DFT-HSE06 run on ordered ZnS0.4Se0.2Te0.4 (Cm), (001) in-plane biaxial strain of +1% finished: lowest ω_opt(Γ) (< 0 if imaginary) = 53.72 cm^-1
DFT-PBEsol run on NbFe2In (Fm-3m), +2% (110) biaxial strain, out-of-plane dimension fixed finished: lowest ω_opt(Γ) (< 0 if imaginary) = 169.1 cm^-1
vdW-DF run on Hf3TaAs (Pm-3m) finished: lowest ω_opt(Γ) (< 0 if imaginary) = -84.20 cm^-1
rVV10 run on ordered Ti0.8Zr0.2SSe (P3m1) finished: lowest ω_opt(Γ) (< 0 if imaginary) = 16.62 cm^-1
BEEF-vdW run on anti-CdI2-type Ti2O (P-3m1), +1.5% shear strain between [11-20] and [1-100] finished: lowest ω_opt(Γ) (< 0 if imaginary) = 154.8 cm^-1
PET-OMat-S (machine-learned potential) run on La2GaTe (P4/mmm) finished: lowest ω_opt(Γ) (< 0 if imaginary) = 50.24 cm^-1
EAM (force field) run on FeNi3Al4 (P4/mmm), +2.4% biaxial strain in the (100) plane, other dimensions held finished: lowest ω_opt(Γ) (< 0 if imaginary) = 68.82 cm^-1
DFT-PBEsol run on ScTiIr2 (Cmmm) finished: lowest ω_opt(Γ) (< 0 if imaginary) = 47.34 cm^-1, electron-phonon coupling constant λ = 0.573, conduction-electron mean free path at 300 K = 7.626 nm